KTlZn2As2 (No. 164) by HSE06 (remark: doubtful: it includes the strain energy of another functional's geometry) → ΔH_f -0.35 eV atom⁻¹
Sc4Pd4SnPb (No. 128) by MACE-MPA-0 (machine-learned potential) → ΔH_f -0.83 eV atom⁻¹